Calculations on NaTaO2F2 (Pnc2) with at 0 K, r2SCAN yield a largest clamped Pockels coefficient r of 40.50 pm/V, a clamped n³r in the best direction of 271.0 pm/V and a largest clamped n³r over the permittivity along the field of 10.93 pm/V.
With at 0 K, PBEsol, we obtain for KBiTi2O6 (P4mm) a largest clamped Pockels coefficient r of 41.44 pm/V, a largest clamped n³r of 590.7 pm/V and a largest clamped n³r over the permittivity along the field of 13.71 pm/V.
With at 0 K, r2SCAN, we obtain for Li5NbSi2O9·H2O (P1) a largest clamped Pockels coefficient r of 11.22 pm/V, a largest clamped n³r of 65.6 pm/V and a clamped n³r over the permittivity along the field in the best direction of 6.07 pm/V.
Calculations on KAg2PS4 (I-42m) with at 0 K, r2SCAN yield a largest clamped Pockels coefficient r of 4.94 pm/V, a clamped n³r in the best direction of 60.6 pm/V and a largest clamped n³r over the permittivity along the field of 6.56 pm/V.
With at 0 K, r2SCAN, we obtain for MgHg2ZnS4 (Pc) a largest clamped Pockels coefficient r of 6.83 pm/V, a clamped n³r over the permittivity along the field in the best direction of 8.14 pm/V and a largest clamped n³r of 104.5 pm/V.
With at 0 K, r2SCAN+rVV10, we obtain for NaBiSe2 (Fdd2) a largest clamped Pockels coefficient r of 71.78 pm/V, a largest clamped n³r of 3874.2 pm/V and a clamped n³r over the permittivity along the field in the best direction of 91.85 pm/V.
With at 0 K, r2SCAN+rVV10, we obtain for RbTl2In2Br5 (P2) a largest clamped Pockels coefficient r of 9.79 pm/V, a clamped n³r in the best direction of 113.8 pm/V and a largest clamped n³r over the permittivity along the field of 4.10 pm/V.
Calculations on Ba2SiAs4 (I-42d) with at 0 K, r2SCAN yield a largest clamped Pockels coefficient r of 0.68 pm/V, a largest clamped n³r of 20.3 pm/V and a clamped n³r over the permittivity along the field in the best direction of 1.04 pm/V.
Calculations on K2Ta2WO9 (P31m) with at 0 K, r2SCAN yield a largest clamped Pockels coefficient r of 41.97 pm/V, a largest clamped n³r over the permittivity along the field of 4.09 pm/V and a clamped n³r in the best direction of 447.9 pm/V.
Calculations on LaBiO2Cl2 (P4mm) with at 0 K, r2SCAN yield a largest clamped Pockels coefficient r of 11.17 pm/V, a clamped n³r in the best direction of 114.5 pm/V and a largest clamped n³r over the permittivity along the field of 3.37 pm/V.
Calculations on PbHfO3 (R3c) with at 0 K, r2SCAN yield a largest clamped Pockels coefficient r of 14.24 pm/V, a clamped n³r in the best direction of 177.2 pm/V and a largest clamped n³r over the permittivity along the field of 3.91 pm/V.
With at 0 K, r2SCAN, we obtain for LiAlMo2O8 (C2) a largest clamped Pockels coefficient r of 1.42 pm/V, a clamped n³r in the best direction of 4.5 pm/V and a largest clamped n³r over the permittivity along the field of 1.31 pm/V.